Computed values

[DFT (r2SCAN)] tetragonal Nb-Ir-Pt compound Nb2IrPt5 in I4/mmm: lowest zone-centre optic mode frequency (negative when imaginary) = 62.41 cm-1
[r2SCAN+D3(BJ)-ATM] tetragonal Sr4AsBiO in I4mm, lattice fixed to that of Sr4SbBiO: lowest zone-centre optic mode frequency (negative when imaginary) = 59.87 cm-1, average high-frequency dielectric constant = 7.368, directionally averaged long-wavelength refractive index = 2.715
[DFT (PBEsol)] In4AsSb3 in Pmm2: lowest zone-centre optic mode frequency (negative when imaginary) = 35.66 cm-1, isotropic average of the lattice thermal conductivity tensor at 300 K = 8.713 W m-1 K-1, mean κ_lat of the monoisotopic crystal at T = 300 K = 8.739 W m-1 K-1
[MACE-MPA-0 (machine-learned potential)] MgZn5CdO7 in Cm: lowest zone-centre optic mode frequency (negative when imaginary) = 48.95 cm-1